[r²SCAN on r²SCAN+rVV10 geometries] hydroxylated monoclinic HfO2(-111), with 2.3 terminal OH and 2.3 bridging OH per nm², C atom (in C5H9O2; bonded to 4 C) of reacted tBuCOOH (split into C5H9O2 (on Hf) and H (on O)), coverage 0.76 per nm² (remark: other products may be lower): Bader charge on C in the ground state = 0.10 e, Bader charge on core-ionised C, counting the hole's positive charge = -0.99 e, gain in QTAIM electron population of the adsorbate due to the core hole (exaggerates the charge transfer) = 0.12
[harmonic transition-state theory on optB88-vdW//rev-vdW-DF2] loss of one F atom from adsorbed AlHF2 to the Ru(0001) surface, leaving AlHF* and F* (remark: the same calculation in rev-vdW-DF2 missed its lab check on barriers): log10 k_fwd (s⁻¹) at 200 °C = 2.4, log10 k_fwd (s⁻¹) at 300 °C = 4.3, log10 k_fwd (s⁻¹) at 400 °C = 5.6, log10 of the site-normalized backward rate constant in s⁻¹ at unit coverages, 300 °C = 11.5, log10 of the reaction probability per incident gas molecule at 300 °C = 0.0
[ωB97M-V//ωB97X-D3(BJ)] gas-phase dissociation CuCl(NCMe)⁻ → Cu(NCMe) + Cl⁻, NCMe: acetonitrile (remark: not checked against measurements): dissociation energy (T = 0 K) = 1.94 eV
[transition-state theory on optB88-vdW//r²SCAN+rVV10] bare Cu(111), reaction Hf(NMe2)4 → C8H23HfN4* + H* (by C-H scission; Hf(NMe2)4 = tetrakis(dimethylamido)hafnium) at a full inhibitor layer of 2,2,6,6-tetramethyl-3,5-heptanedione (enol) (bound by Hthd → C11H19O2* + ½ H2; 1.3 per nm²), 1.48 nm² cell, gas at 10 Pa (remark: not checked against measurements; the inhibitors move aside, over an unknown barrier; with estimated vibrations): log10 k_fwd (k_fwd in s⁻¹, adsorbed reactant) at 250 °C = -0.7